4H-CSi, Ga-for-C substitution, 4H phase, C h-site, charge q = 0, 1 unpaired spin, isotropic average / r2SCAN + T-matrix and Boltzmann transport (remark: this method missed its lab check; leaves out scattering by the defect's spin or reorientation; rough, as its electronic state depends on the k-points) / defect density threshold for 10% suppression of κph at T = 300 K: 1.1e+18 per cm³ / defect density threshold for 50% suppression of κph at T = 300 K: 2.6e+19 per cm³